Relaxed structures from a DFT study of an N vacancy near the interface of SiO2 on the polar faces of Al0.25Ga0.75N

They can include metastable forms and reference structures, such as a clean host or a free molecule. Learned potentials proposed many of the starting structures, and made any amorphous part.

A periodic cell (Al20Ga59H6N74O73Si33, charge +3), relaxed in r2SCAN:
265
Lattice="11.4786 0 0 -0.4415 11.4701 0 0.8757 -0.6175 24.9292" pbc="T T T"
N 8.556 7.068 0.432
N 2.292 8.856 0.397
N 3.389 5.792 0.598
N 0.23 6.42 0.637
O 5.603 7.852 0.633
N 4.576 11.056 0.557
N 9.463 4.103 0.672
N 6.305 4.852 0.679
N 7.698 10.224 0.71
N 1.842 0.42 0.792
N 10.325 1.06 0.804
N 1.057 3.38 0.767
N 10.717 9.524 0.752
N 7.219 1.879 0.882
N 4.146 2.699 0.888
Ga 1.958 7.031 1.248
Ga 10.368 7.663 1.209
Al 0.996 10.076 1.24
Ga 3.662 0.889 1.311
Ga 2.806 3.998 1.342
Ga 11.217 4.69 1.333
Ga 8.093 5.316 1.336
Ga 7.41 8.434 1.338
Ga 3.931 9.409 1.276
Al 9.44 10.799 1.347
Ga 6.755 0.065 1.387
Al 0.547 1.641 1.39
Ga 9.023 2.334 1.407
Al 5.073 6.107 1.357
Ga 5.91 3.134 1.509
N 1.097 9.972 3.138
N 3.717 0.844 3.245
N 0.606 1.631 3.247
N 11.188 4.678 3.249
N 8.054 5.411 3.248
N 5.04 6.206 3.215
N 1.995 7.003 3.205
N 10.291 7.693 3.163
N 7.191 8.443 3.216
N 4.117 9.205 3.17
N 9.422 10.762 3.218
N 6.773 0.058 3.286
N 8.986 2.377 3.321
N 2.82 4.001 3.272
N 5.913 3.196 3.391
Ga 10.775 9.486 3.84
Ga 1.927 0.321 3.863
Ga 10.326 1.086 3.918
Ga 4.115 2.654 3.938
Ga 1.046 3.414 3.919
Ga 9.429 4.168 3.941
Al 6.333 4.953 3.943
Al 3.274 5.735 3.889
Ga 0.184 6.463 3.876
Ga 8.555 7.186 3.917
Al 5.445 7.967 3.858
Al 2.366 8.747 3.873
Ga 7.673 10.255 3.929
Ga 4.567 11.028 3.935
Ga 7.221 1.862 3.975
N 5.422 8.019 5.743
N 1.937 0.331 5.787
N 10.324 1.091 5.832
N 1.006 3.431 5.836
N 6.333 4.964 5.808
N 3.246 5.747 5.772
N 0.199 6.441 5.821
N 8.537 7.231 5.834
N 2.41 8.732 5.771
N 10.778 9.502 5.77
N 7.196 1.825 5.884
N 4.115 2.642 5.853
N 9.456 4.196 5.858
N 7.628 10.294 5.851
N 4.598 10.999 5.861
Al 1.941 6.974 6.417
Al 6.77 0.076 6.492
Ga 3.693 0.836 6.482
Ga 0.62 1.613 6.474
Ga 8.991 2.378 6.467
Ga 5.899 3.175 6.5
Ga 2.786 3.953 6.46
Al 11.199 4.684 6.455
Ga 8.092 5.445 6.532
Ga 5.016 6.237 6.515
Ga 10.32 7.736 6.468
Ga 7.184 8.491 6.507
Al 4.144 9.243 6.453
Ga 1.058 10.024 6.455
Ga 9.442 10.765 6.459
N 11.194 4.661 8.326
N 1.939 6.956 8.3
N 6.765 0.097 8.37
N 3.676 0.88 8.417
N 0.656 1.57 8.4
N 8.984 2.374 8.369
N 5.869 3.219 8.433
N 2.817 3.914 8.379
N 10.291 7.765 8.396
N 7.141 8.473 8.448
N 4.182 9.225 8.35
N 1.074 10.087 8.403
N 9.448 10.756 8.374
N 8.044 5.434 8.463
N 5.065 6.24 8.486
Ga 2.385 8.749 8.932
Ga 10.317 1.091 8.986
Ga 7.213 1.9 9.036
Al 4.12 2.67 8.951
Ga 1.037 3.385 9.049
Ga 9.429 4.157 9.032
Ga 3.275 5.682 9.045
Ga 0.133 6.457 8.953
Ga 7.668 10.275 9.014
Ga 4.563 11.036 9.039
Al 1.963 0.361 9.059
Al 6.326 4.944 9.145
Ga 8.527 7.233 9.112
Ga 10.789 9.532 9.096
Al 5.427 8.005 9.158
N 4.091 2.723 10.778
N 10.306 1.112 10.878
N 9.437 4.1 10.935
N 0.161 6.485 10.867
N 2.366 8.681 10.859
N 7.702 10.287 10.919
N 1.999 0.385 10.997
N 7.256 1.912 10.975
N 0.996 3.306 10.984
N 3.206 5.719 11.019
N 8.544 7.24 11.04
N 4.533 11.021 11.017
N 6.318 4.929 11.096
N 5.348 8.079 11.132
N 10.837 9.576 11.08
Al 1.878 6.95 11.225
Ga 6.799 0.107 11.525
Ga 3.81 1.004 11.532
Ga 11.201 4.67 11.538
Al 0.556 1.533 11.57
Al 9.025 2.363 11.563
Ga 5.822 3.08 11.593
Ga 1.188 10.051 11.611
Ga 9.441 10.827 11.566
Ga 2.754 3.886 11.661
Ga 8.164 5.407 11.674
Ga 7.224 8.534 11.688
Al 3.947 9.333 11.665
Ga 4.981 6.219 11.806
Ga 10.335 7.736 11.754
O 5.062 1.982 13.042
O 2.64 9.754 13.114
O 11.717 0.933 13.179
H 2.806 3.768 13.177
O 6.941 -0.078 13.292
O 9.313 2.121 13.25
O 11.387 5.163 13.268
H 10.539 7.857 13.267
O 8.69 5.287 13.388
O 7.534 8.9 13.451
O 4.992 6.099 13.629
O 9.092 11.024 13.72
Si 10.301 1.072 13.962
Si 7.506 10.395 14.034
Si 10.08 5.25 14.2
Si 5.199 2.29 14.657
O 3.257 7.731 14.662
Si 2.981 9.312 14.701
O 6.367 3.442 14.773
O 4.372 10.09 14.892
Si 4.134 6.387 14.966
O 3.732 2.728 15.178
O 10.135 3.991 15.206
O 2.992 5.247 15.191
O 10.099 6.548 15.211
O 10.625 1.449 15.497
O 5.636 1.039 15.572
O 1.144 3.242 15.635
O 6.926 10.466 15.555
Si 2.667 3.779 15.791
Si 5.385 10.932 15.829
O 7.752 5.587 15.936
O 1.876 9.604 15.857
Si 11.065 2.955 15.989
Si 7.108 4.075 16.08
O 5.033 6.583 16.346
Si 8.946 6.666 16.319
O 8.617 8.26 16.554
O 8.122 2.996 16.738
O 10.887 9.665 16.691
O 5.914 4.269 17.171
Si 0.943 9.43 17.185
O 4.909 10.569 17.33
O 2.89 3.88 17.37
Si 9.437 9.391 17.382
O 10.63 3.078 17.56
Si 5.571 5.768 17.678
O 8.555 10.729 17.666
O 9.458 6.204 17.797
O 1.092 7.977 17.942
Si 9.077 2.968 18.054
O 1.359 10.553 18.308
O 6.898 6.269 18.543
Si 3.074 4.669 18.737
O 4.355 5.665 18.739
Si 5.35 -0.405 18.854
O 8.918 1.598 18.88
Si 8.409 5.752 18.942
O 9.837 8.926 18.902
Si 8.432 0.079 18.961
O 4.38 0.893 19.041
O 8.568 4.144 19.067
O 1.788 5.603 19.063
O 6.85 0.051 19.187
Si 1.38 7.141 19.312
Si 1.631 -0.374 19.83
O 3.299 3.454 19.773
O 4.478 9.782 19.788
O 2.005 1.193 20
Si 3.488 1.877 19.986
O 2.608 7.869 20.093
Si 9.86 9.846 20.239
O 11.563 7.064 20.322
O 8.601 10.838 20.301
O 8.912 6.379 20.367
O 11.178 10.769 20.369
Si 3.304 9.179 20.714
O 2.193 10.341 20.867
Si 10.141 7.164 21.053
O 4.307 1.928 21.397
O 9.744 8.701 21.385
O 5.726 -0.263 22.077
O 3.752 8.759 22.278
Si 5.153 1.19 22.494
O 10.231 6.571 22.627
O 5.544 4.475 23.063
O 2.955 5.02 23.153
O 1.555 7.388 23.192
O 10.155 1.935 23.323
O 6.345 1.99 23.296
O 11.619 4.264 23.29
O 7.627 6.382 23.291
O 1.405 0.823 23.422
O 8.978 4.324 23.441
O 5 6.896 23.526
Si 2.693 8.452 23.495
O 7.063 8.851 23.49
O 10.009 10.222 23.467
O 8.061 -0.238 23.633
Ga 1.306 5.632 23.61
O 1.943 9.887 23.62
Ga 5.914 10.54 23.588
O 4.037 0.719 23.652
Ga 6.979 3.669 23.733
Si 4.387 5.323 23.731
Si 9.155 6.005 23.652
Ga 11.137 0.462 23.755
Si 10.387 3.42 23.826
Si 6.494 7.349 23.846
Si 8.502 9.951 23.919
Si 2.639 -0.028 23.96
H 1.923 2.749 24.672
H 11.554 8.943 24.657
H 8.071 1.201 24.787
H 5.123 2.083 24.805

A periodic cell (Al20Ga59H6N74O73Si33, charge +2, net moment 1 μB), relaxed in r2SCAN:
265
Lattice="11.4786 0 0 -0.4415 11.4701 0 0.8757 -0.6175 24.9292" pbc="T T T"
N 8.52 7.098 0.446
N 2.313 8.855 0.41
N 3.391 5.805 0.62
N 4.58 11.038 0.582
N 9.456 4.126 0.692
N 6.284 4.889 0.711
N 0.218 6.441 0.659
N 7.686 10.231 0.701
N 1.844 0.423 0.81
N 10.314 1.069 0.823
N 1.053 3.39 0.786
N 10.73 9.541 0.763
N 7.212 1.908 0.913
N 4.144 2.693 0.918
O 5.473 7.919 0.982
Ga 10.335 7.684 1.215
Ga 4.079 9.27 1.233
Ga 3.68 0.861 1.327
Ga 2.814 4.013 1.348
Ga 11.213 4.707 1.347
Ga 8.076 5.347 1.345
Ga 1.958 7.044 1.258
Ga 7.268 8.443 1.311
Al 1.027 10.069 1.256
Al 9.425 10.794 1.349
Ga 6.758 0.076 1.388
Al 0.545 1.644 1.401
Ga 9.017 2.353 1.421
Al 5.068 6.199 1.389
Ga 5.9 3.165 1.53
N 1.993 7.009 3.224
N 10.289 7.701 3.176
N 7.2 8.461 3.242
N 4.105 9.222 3.207
N 1.092 9.978 3.158
N 9.419 10.771 3.227
N 6.771 0.065 3.298
N 3.714 0.85 3.266
N 0.602 1.636 3.261
N 8.983 2.388 3.339
N 2.812 4.005 3.288
N 11.184 4.688 3.266
N 8.046 5.422 3.266
N 5.026 6.188 3.273
N 5.91 3.201 3.416
Al 5.439 7.975 3.85
Ga 10.771 9.495 3.84
Ga 1.926 0.325 3.866
Ga 10.32 1.09 3.92
Ga 4.11 2.658 3.943
Ga 1.042 3.421 3.923
Ga 9.421 4.183 3.947
Al 3.274 5.738 3.905
Ga 0.183 6.476 3.879
Ga 8.543 7.208 3.915
Al 2.377 8.759 3.877
Ga 7.667 10.252 3.929
Ga 4.559 11.014 3.932
Ga 7.214 1.863 3.978
Al 6.322 4.961 3.96
N 1.933 0.336 5.798
N 10.32 1.095 5.842
N 1.002 3.435 5.848
N 6.333 4.966 5.831
N 3.236 5.749 5.795
N 0.194 6.446 5.834
N 8.534 7.234 5.847
N 5.42 8.022 5.758
N 2.403 8.735 5.789
N 10.772 9.507 5.779
N 7.193 1.83 5.896
N 4.111 2.647 5.868
N 9.453 4.202 5.871
N 7.625 10.301 5.864
N 4.596 11.005 5.874
Al 1.934 6.979 6.424
Al 6.765 0.079 6.492
Ga 3.692 0.838 6.482
Ga 0.616 1.617 6.473
Ga 8.987 2.384 6.467
Ga 5.896 3.178 6.503
Ga 2.781 3.956 6.464
Al 11.195 4.689 6.458
Ga 8.089 5.452 6.537
Ga 5.013 6.244 6.514
Ga 10.314 7.74 6.467
Ga 7.178 8.495 6.505
Al 4.143 9.247 6.451
Ga 1.054 10.027 6.453
Ga 9.435 10.769 6.459
N 11.19 4.664 8.335
N 1.934 6.958 8.315
N 6.761 0.101 8.379
N 3.671 0.883 8.426
N 0.651 1.575 8.408
N 8.981 2.379 8.376
N 5.865 3.221 8.444
N 2.812 3.916 8.39
N 10.286 7.768 8.403
N 4.179 9.228 8.358
N 1.069 10.09 8.41
N 9.444 10.761 8.383
N 8.041 5.437 8.475
N 5.062 6.243 8.497
N 7.138 8.476 8.458
Ga 2.382 8.755 8.927
Ga 10.313 1.096 8.985
Ga 7.21 1.903 9.036
Al 4.117 2.671 8.953
Ga 1.033 3.388 9.05
Ga 9.424 4.161 9.034
Ga 3.274 5.684 9.045
Ga 0.126 6.46 8.954
Ga 7.662 10.277 9.012
Ga 4.56 11.038 9.036
Al 1.957 0.364 9.055
Al 6.322 4.947 9.147
Ga 8.522 7.237 9.114
Ga 10.784 9.534 9.091
Al 5.423 8.007 9.158
N 4.087 2.723 10.786
N 10.302 1.116 10.883
N 9.434 4.103 10.943
N 0.156 6.487 10.872
N 2.362 8.685 10.859
N 7.696 10.289 10.924
N 1.99 0.385 11
N 7.254 1.913 10.98
N 0.993 3.308 10.991
N 3.204 5.72 11.027
N 8.54 7.242 11.047
N 4.529 11.022 11.022
N 6.314 4.932 11.105
N 5.345 8.081 11.141
N 10.831 9.576 11.082
Al 1.875 6.952 11.212
Ga 6.794 0.11 11.527
Ga 3.8 1 11.517
Ga 11.198 4.672 11.54
Al 0.551 1.536 11.571
Al 9.021 2.365 11.566
Ga 5.82 3.081 11.596
Ga 1.18 10.049 11.6
Ga 9.436 10.828 11.555
Ga 2.75 3.888 11.665
Ga 8.16 5.409 11.677
Ga 7.22 8.536 11.691
Al 3.943 9.333 11.667
Ga 4.977 6.221 11.811
Ga 10.331 7.737 11.755
O 5.073 1.996 13.053
O 2.646 9.737 13.122
O 11.714 0.943 13.185
H 2.802 3.771 13.182
O 6.938 -0.073 13.296
O 9.309 2.126 13.256
O 11.38 5.16 13.274
H 10.536 7.857 13.269
O 8.683 5.289 13.398
O 7.531 8.905 13.457
O 4.989 6.108 13.64
O 9.089 11.029 13.733
Si 10.297 1.075 13.965
Si 7.503 10.4 14.038
Si 10.075 5.251 14.205
Si 5.206 2.295 14.664
O 3.268 7.737 14.706
Si 2.982 9.315 14.711
O 6.369 3.451 14.792
O 4.363 10.108 14.905
Si 4.141 6.387 14.982
O 3.735 2.728 15.186
O 10.136 3.996 15.217
O 2.995 5.249 15.202
O 10.097 6.548 15.218
O 10.625 1.454 15.501
O 5.643 1.048 15.585
O 1.148 3.245 15.645
O 6.923 10.468 15.559
Si 2.672 3.779 15.799
Si 5.385 10.939 15.841
O 1.866 9.611 15.857
Si 11.067 2.957 15.994
O 7.755 5.585 15.954
Si 7.114 4.072 16.099
Si 8.947 6.666 16.329
O 5.042 6.567 16.364
O 8.613 8.26 16.561
O 8.13 2.991 16.75
O 10.879 9.671 16.692
O 5.928 4.26 17.199
Si 0.936 9.435 17.188
O 4.914 10.571 17.342
O 2.906 3.878 17.377
Si 9.431 9.395 17.387
O 10.638 3.077 17.568
Si 5.578 5.759 17.701
O 8.545 10.73 17.67
O 9.463 6.207 17.806
O 1.081 7.982 17.942
Si 9.086 2.964 18.066
O 1.354 10.561 18.305
O 6.905 6.265 18.564
Si 3.074 4.664 18.748
O 4.362 5.654 18.76
Si 5.347 -0.399 18.867
O 8.93 1.594 18.89
O 9.831 8.926 18.903
Si 8.43 0.078 18.972
O 4.372 0.896 19.039
O 1.787 5.604 19.047
Si 8.422 5.753 18.958
O 8.58 4.144 19.076
O 6.847 0.067 19.194
Si 1.381 7.142 19.312
Si 1.628 -0.378 19.834
O 3.282 3.449 19.783
O 4.48 9.789 19.801
O 2.009 1.186 20.016
Si 3.491 1.873 20.004
O 2.621 7.865 20.071
Si 9.859 9.841 20.244
O 11.57 7.059 20.326
O 8.592 10.826 20.305
O 8.925 6.378 20.381
O 11.17 10.774 20.357
Si 3.304 9.17 20.722
O 2.181 10.321 20.861
Si 10.159 7.156 21.082
O 4.33 1.928 21.395
O 9.753 8.696 21.384
O 5.721 -0.247 22.126
O 3.76 8.732 22.269
Si 5.156 1.212 22.53
O 10.238 6.578 22.648
Si 6.442 7.441 22.809
O 5.547 4.523 23.041
O 2.987 5.101 23.177
O 1.546 7.418 23.203
O 6.335 2.036 23.317
O 10.164 1.969 23.336
O 11.633 4.282 23.312
O 7.625 6.429 23.268
O 1.395 0.813 23.443
O 7.114 8.91 23.376
O 9.994 10.249 23.446
O 8.974 4.358 23.466
Si 2.718 8.446 23.527
Ga 1.318 5.657 23.638
O 5.071 6.947 23.579
O 2.002 9.902 23.612
Ga 5.934 10.546 23.628
O 8.066 -0.186 23.682
O 4.017 0.772 23.668
Si 9.124 6.047 23.669
Ga 11.119 0.479 23.779
Si 10.385 3.454 23.846
Ga 6.957 3.723 23.77
Si 4.427 5.398 23.761
Si 8.485 9.966 23.903
Si 2.643 -0.016 23.983
H 1.916 2.761 24.691
H 11.573 8.954 24.668
H 8.065 1.225 24.818
H 5.125 2.08 24.836

A periodic cell (Al20Ga59H6N74O73Si33, net moment 1 μB), relaxed in r2SCAN:
265
Lattice="11.4786 0 0 -0.4415 11.4701 0 0.8757 -0.6175 24.9292" pbc="T T T"
N 8.435 7.206 0.477
N 2.294 8.829 0.461
N 4.594 10.992 0.605
N 9.386 4.174 0.67
N 6.224 4.907 0.729
N 3.318 5.769 0.695
N 0.144 6.455 0.693
N 7.203 1.9 0.838
N 1.034 3.412 0.829
N 10.741 9.575 0.826
N 7.778 10.328 0.837
N 1.862 0.415 0.858
N 10.365 1.15 0.911
N 4.124 2.692 0.929
O 5.444 7.94 1.002
Ga 8.011 5.418 1.245
Ga 10.274 7.722 1.218
Ga 6.749 0.076 1.306
Ga 3.741 0.828 1.288
Ga 11.142 4.706 1.329
Ga 1.907 7.033 1.272
Ga 4.07 9.285 1.258
Al 1.041 10.069 1.282
Al 0.59 1.669 1.445
Ga 8.99 2.399 1.385
Ga 2.796 3.998 1.393
Al 5.033 6.207 1.373
Ga 7.245 8.537 1.36
Al 9.477 10.872 1.428
Ga 5.896 3.175 1.484
N 8.026 5.459 3.235
N 10.266 7.729 3.2
N 1.091 9.987 3.197
N 6.766 0.092 3.28
N 3.717 0.86 3.274
N 0.621 1.655 3.309
N 8.963 2.412 3.331
N 2.804 4.008 3.334
N 11.161 4.696 3.273
N 5.002 6.21 3.285
N 1.964 7.015 3.255
N 7.172 8.5 3.291
N 4.087 9.223 3.255
N 9.441 10.808 3.3
N 5.903 3.209 3.397
Ga 1.943 0.336 3.868
Ga 10.319 1.137 3.919
Ga 4.113 2.659 3.928
Ga 1.03 3.446 3.932
Ga 9.382 4.214 3.914
Al 6.311 4.977 3.918
Al 3.26 5.751 3.905
Ga 0.155 6.487 3.868
Ga 8.515 7.225 3.903
Al 5.419 7.987 3.858
Al 2.368 8.763 3.893
Ga 10.772 9.51 3.858
Ga 7.656 10.296 3.921
Ga 4.566 11.027 3.909
Ga 7.199 1.873 3.952
N 1.932 0.345 5.816
N 6.324 4.975 5.815
N 3.227 5.761 5.809
N 0.18 6.456 5.844
N 5.413 8.029 5.778
N 2.394 8.742 5.817
N 10.768 9.518 5.807
N 10.315 1.12 5.856
N 7.186 1.843 5.893
N 4.109 2.655 5.873
N 0.993 3.452 5.866
N 9.438 4.218 5.863
N 8.523 7.248 5.853
N 7.62 10.319 5.877
N 4.595 11.014 5.881
Ga 8.975 2.402 6.449
Al 11.179 4.701 6.446
Al 1.922 6.985 6.422
Al 4.138 9.259 6.445
Ga 9.428 10.789 6.446
Al 6.759 0.094 6.481
Ga 3.696 0.846 6.471
Ga 0.613 1.63 6.464
Ga 5.893 3.189 6.482
Ga 2.778 3.963 6.451
Ga 8.077 5.465 6.516
Ga 5.008 6.251 6.498
Ga 10.302 7.748 6.459
Ga 7.172 8.512 6.492
Ga 1.05 10.038 6.453
N 11.182 4.671 8.333
N 1.928 6.963 8.324
N 6.758 0.112 8.38
N 3.671 0.89 8.43
N 0.649 1.582 8.41
N 8.975 2.388 8.371
N 5.864 3.229 8.44
N 2.811 3.921 8.388
N 10.278 7.775 8.407
N 4.178 9.234 8.364
N 1.066 10.098 8.421
N 9.44 10.772 8.383
N 8.035 5.445 8.47
N 5.06 6.248 8.498
N 7.133 8.484 8.462
Al 4.116 2.678 8.941
Ga 0.118 6.465 8.942
Ga 2.38 8.763 8.915
Al 1.956 0.373 9.043
Ga 10.309 1.107 8.971
Ga 7.207 1.912 9.023
Ga 1.032 3.395 9.033
Ga 9.417 4.167 9.017
Ga 3.274 5.686 9.032
Ga 7.658 10.286 8.998
Ga 4.559 11.045 9.025
Al 6.32 4.952 9.133
Ga 8.515 7.242 9.103
Al 5.421 8.01 9.149
Ga 10.778 9.541 9.074
N 4.088 2.728 10.78
N 10.303 1.121 10.877
N 9.436 4.103 10.93
N 0.155 6.489 10.868
N 2.362 8.689 10.854
N 7.695 10.291 10.917
N 1.992 0.39 10.997
N 7.256 1.916 10.976
N 0.996 3.311 10.979
N 3.204 5.722 11.022
N 8.539 7.242 11.046
N 4.532 11.023 11.019
N 6.318 4.931 11.098
N 5.344 8.078 11.149
N 10.828 9.579 11.075
Al 1.877 6.955 11.188
Ga 6.795 0.113 11.521
Ga 3.804 1.002 11.506
Ga 11.201 4.672 11.519
Ga 9.435 10.833 11.532
Al 0.553 1.543 11.559
Al 9.022 2.369 11.559
Ga 5.821 3.082 11.582
Ga 1.178 10.052 11.571
Ga 2.75 3.892 11.658
Ga 8.164 5.406 11.664
Ga 10.332 7.74 11.743
Ga 7.221 8.539 11.682
Al 3.944 9.335 11.662
Ga 4.977 6.212 11.805
O 5.071 1.973 13.037
O 2.675 9.739 13.116
O 11.723 0.965 13.18
H 2.799 3.78 13.178
O 6.956 -0.068 13.292
O 9.312 2.132 13.252
O 11.397 5.128 13.262
H 10.541 7.852 13.257
O 8.701 5.249 13.381
O 7.543 8.909 13.45
O 4.991 6.009 13.633
O 9.102 11.035 13.732
Si 10.305 1.083 13.958
Si 7.52 10.405 14.034
Si 10.092 5.226 14.19
Si 5.211 2.258 14.649
O 3.278 7.674 14.608
Si 3.019 9.259 14.682
O 6.392 3.397 14.773
O 4.419 10.016 14.893
Si 4.148 6.341 14.968
O 3.743 2.704 15.167
O 10.164 3.992 15.229
O 10.108 6.54 15.177
O 3.01 5.215 15.277
O 10.631 1.449 15.498
O 5.617 0.995 15.562
O 6.947 10.467 15.558
O 1.163 3.224 15.702
O 1.922 9.518 15.844
Si 5.395 10.893 15.84
Si 2.699 3.731 15.851
O 7.763 5.578 15.896
Si 11.074 2.943 16.019
Si 7.128 4.064 16.066
O 5.053 6.585 16.335
Si 8.96 6.655 16.291
O 8.652 8.254 16.528
O 8.138 2.999 16.747
O 10.95 9.623 16.658
O 5.925 4.266 17.141
Si 0.996 9.361 17.184
O 4.912 10.521 17.329
O 2.974 3.755 17.425
Si 9.496 9.376 17.357
O 10.627 3.048 17.586
O 8.641 10.734 17.632
Si 5.593 5.762 17.663
O 9.478 6.167 17.749
O 1.101 7.904 17.944
Si 9.07 2.957 18.085
O 1.46 10.51 18.254
O 6.925 6.276 18.49
O 4.395 5.629 18.731
Si 3.156 4.579 18.782
O 8.877 1.578 18.883
Si 8.435 5.775 18.928
O 9.897 8.899 18.859
Si 4.942 10.99 18.874
Si 8.484 0.023 18.96
O 4.498 0.871 19.045
O 1.848 5.505 19.031
O 8.583 4.161 19.075
O 6.909 -0.103 19.163
Si 1.394 7.032 19.312
Si 1.701 -0.376 19.769
O 3.466 3.405 19.843
O 4.443 9.717 19.772
O 2.143 1.165 19.971
Si 3.644 1.813 20.075
O 2.613 7.788 20.062
Si 9.974 9.839 20.19
O 11.198 10.886 20.175
O 8.904 6.503 20.291
O 11.579 6.858 20.298
O 8.665 10.768 20.273
Si 3.272 9.108 20.717
O 2.14 10.251 20.831
Si 10.187 7.122 21.075
O 10.078 8.72 21.331
O 4.444 1.756 21.468
O 5.8 -0.426 22.145
O 3.693 8.686 22.249
Si 5.316 1.024 22.61
O 10.059 6.484 22.59
Si 6.065 7.42 22.871
O 5.379 4.286 23.171
O 1.577 7.324 23.219
O 6.452 1.929 23.341
O 11.479 4.301 23.268
O 2.794 4.77 23.332
O 10.189 1.949 23.364
O 8.761 4.154 23.378
O 7.302 6.361 23.366
Ga 5.993 9.886 23.403
O 1.55 0.861 23.474
O 4.684 6.741 23.522
O 8.651 8.363 23.515
Si 2.728 8.371 23.564
O 10.271 10.402 23.585
O 7.61 10.786 23.564
O 4.143 0.624 23.735
Ga 6.998 3.714 23.703
Ga 1.203 5.585 23.669
Si 8.87 6.774 23.667
O 2.021 9.848 23.668
Si 10.195 3.497 23.781
Si 4.248 5.176 23.821
Ga 11.277 0.623 23.864
Si 2.722 -0.065 24.026
Si 8.823 9.872 23.994
H 8.011 1.26 24.742
H 1.934 2.778 24.732
H 11.573 9.046 24.734
H 5.089 2.105 24.843
